isolated slab with 6 metal-atom layers built from bulk ferroelectric Pca21 HfO2 in the (001) orientation, polar axis c, at -3% biaxial strain, with 1 × (OH⁻ added on the positive face and H⁺ added on the negative face) per 25 Å² cell | LDA on r2SCAN+rVV10 geometries (remark: not checked against measurements) | surface energy (mean of both faces, relative to the equally strained crystal and free H2O at 0 K) 1.38 J/m² | energy relative to the bulk monoclinic (P21/c) phase without strain and free H2O at 0 K 452.8 meV per cation | energy of the equally strained crystal that it was cut from relative to the bulk monoclinic (P21/c) phase without strain 100.3 meV per cation
a-InGaZnO4 with OH coverage of 6.9 nm⁻², surface O atom (bonded to H and 2 Zn; accepting an H bond from O, donating an H bond to S; 0.7 Å below the adsorbate-free surface's top heavy atom) beside reacted H2S (split into SH (on Zn) and H (on O)), coverage 0.86 per nm² | r2SCAN+rVV10 (remark: one small patch, and a learned potential made the glass; the surface is metastable, as it has a lower form; other products may be lower) | bond length O-H 0.98 Å | shortest bond length O-Zn 1.98 Å | longest bond length O-Zn 2.00 Å | hydrogen-bond length from H to its acceptor (donated to S) 2.19 Å | hydrogen-bond length from H to its acceptor (accepted from O) 1.56 Å
bilayer α-In2Se3 with AbBcA BaCcB stacking (tetrahedral sides facing away from each other), at -1% biaxial strain, sites lettered from the bottom, anions in capitals | HSE06 on r2SCAN+rVV10 geometries (remark: not checked against measurements; a layer's own planes slip at some shifts, so it may keep its form only by symmetry) | valence band maximum relative to the vacuum above (at 0.26 of the way from Γ to M) -5.420 eV | share of the valence band maximum on layer 1 from the bottom 54 % | share of the valence band maximum on layer 2 from the bottom 46 % | conduction band minimum relative to the vacuum above (at Γ) -4.018 eV | share of the conduction band minimum on layer 1 from the bottom 49 % | share of the conduction band minimum on layer 2 from the bottom 51 %
non-crystalline SiCN hydrogenated to 39 at.% H (cell formula Si36N22C28H54), reaction Si-N + HCl → Si-Cl + H-N of one molecule with one Si-N bond, at one 1.79 Å bond picked for a low product and as typical, with the attacked Si bonded to 4 N, and the leaving N to 3 Si at angles of 112° and 127° to the bond | PBE0-D3(BJ) on r2SCAN+rVV10 geometries (remark: the same calculation in r2SCAN+rVV10 missed its lab check on reaction energies; the glass is a bond-switching model) | reaction energy (from the free gas and the empty glass, negative if favourable) -1.70 eV
gas-phase dissociation SiMe(NCO) → SiMe + NCO | r2SCAN-D4//ωB97X-D3(BJ) (remark: not checked against measurements) | bond dissociation energy at 0 K 4.69 eV
gas-phase dissociative electron attachment e⁻ + SbH2(vinyl) → SbH(vinyl)⁻ + H | ωB97M-V//ωB97X-D3(BJ) (remark: not checked against measurements) | thermochemical threshold energy at 0 K 1.43 eV
wurtzite Al0.83Sc0.17N with La on 4.17% of the cation sites, stress-free, one quasi-random Al38Sc8La2N48 cell | r2SCAN+rVV10 | longitudinal sound speed along c at open circuit 9.37 km/s
diamond (carbon), substitutional N impurity neighboring interstitial H, charge 0 | DFT (r2SCAN) (remark: such values missed their lab check) | initial-state C 1s binding-energy shift from the perfect crystal (one atom 1.7 Å from the defect's centre, the lower in value of 2 sorts there) -2.48 eV | initial-state C 1s binding-energy shift from the perfect crystal (mean over 3 atoms 1.7 Å from the defect's centre, the higher in value of 2 sorts there) 0.91 eV | initial-state C 1s binding-energy shift from the perfect crystal (mean over 3 atoms 2.4 Å from the defect's centre) -0.35 eV | initial-state C 1s binding-energy shift from the perfect crystal (mean over 4 atoms 2.5 Å from the defect's centre) 0.23 eV | initial-state C 1s binding-energy shift from the perfect crystal (mean over 3 atoms 2.7 Å from the defect's centre) -0.07 eV | initial-state C 1s binding-energy shift from the perfect crystal (one atom 3.8 Å from the defect's centre) -0.27 eV
a-Si3N4 with 4.3 NH2/nm² and 4.3 NH/nm², reaction RuO4 → RuO4* (in which the surface's Si-N bond parts) at a full inhibitor layer of benzotriazole (bound by benzotriazole + NH2* → C6H4N3* + NH3; 3.4 per nm²), 1.16 nm² cell, gas at 10 Pa | transition-state theory on r2SCAN+rVV10 (remark: not checked against measurements; a structure isn't fully relaxed; from a constrained structure, not a true saddle; its edge-sharing tetrahedra may be unusually reactive; one patch of a glass that a learned potential made; the final products' energy is unknown; the slab has a lower form; with estimated vibrations) | log10 of the net rate per site in s⁻¹, ignoring competing reactions (150 °C) -32.2 | log10 of the net rate per site in s⁻¹, ignoring competing reactions (250 °C) -25.9 | log10 of the net rate per site in s⁻¹, ignoring competing reactions (350 °C) -21.6
bond-breaking step that turns adsorbed SiF2I2 into adsorbed SiFI2 plus fluorine adatom on Ni/Si-terminated NiSi(111) | harmonic transition-state theory on RPBE//rev-vdW-DF2 (remark: only an estimate, as no saddle converged) | log10 of the backward rate constant in s⁻¹ (300 °C, per site at unit coverages) -8.2 | log10 of the reaction probability per collision from the gas (300 °C) -17.4
clean Si0.75Ge0.25(001)-2×1, band of the Si-H stretch of SiH bonded to Ge and two Si (one mode per cell) at the reacting site after the step Si2H6(g) → Si2H5* + H* (at the two atoms of one dimer (bare Si and bare Si)), 2.4 nm² cell | r2SCAN+rVV10 (remark: not checked against measurements; this method's intensities are noisy on Si and Ge, and weak ones by twofold or more; the product may have lower forms) | infrared intensity (per cell, field normal to the surface) 12 km/mol
gas-phase dissociative ionization e⁻ + Ru(Me-amd)(CO) → Ru(Me-amd) + CO⁺ + 2 e⁻, Me-amd: N,N'-dimethylacetamidinato | r2SCAN-D4//ωB97X-D3(BJ) (remark: not checked against measurements; a ground state's spin is unsure) | thermochemical threshold energy at 0 K 16.91 eV
IrSi in Pnma, (001) surface, outer planes as cut: Si/Ir/Ir/Si at depths of 0.0/0.9/1.4/2.3 Å, axes: 5.6 × 3.3 × 6.3 Å | RPBE//rev-vdW-DF2 (remark: not checked against measurements) | surface energy 1.97 J/m²
*CH3NCN → *CH3N + *CN on the Si-terminated (111) facet of CoSi2 | optB88-vdW//rev-vdW-DF2 (remark: not checked against measurements) | reaction energy (each species adsorbed separately) 0.40 eV
Ag in Fm-3m, Mo on Ag's site at the top of the slip by 1/6[11-2] on (111) | DFT (r2SCAN) | magnetic moment of Mo (on the site nearest the fault plane) 3.00 μB | magnetic moment of Mo (far from the fault) 2.91 μB
beta-gallium(III) oxide, Mg-on-Ga substitution neighboring interstitial H, in its lowest form at each charge | DD-r2SCAN (remark: not checked against measurements) | lowest principal value of the elastic dipole (positive if it expands the crystal) (charge 0) 1.3 eV | middle principal value of the elastic dipole (positive if it expands the crystal) (charge 0) 5.6 eV | highest principal value of the elastic dipole (positive if it expands the crystal) (charge 0) 8.2 eV